Crystal, Case, Theory, Remark, Quadrupole coupling C_Q of ¹⁷O [MHz]
amorphous InGaZnO₄ (a-InGaZnO₄), "O atom (bonded to 1 In, 1 Ga and 2 Zn at 1.86 to 2.26 Å), defect-free, melt-quenched sample 3", r²SCAN with semicore states, such values missed their lab check; a learned potential made the glass, -2.72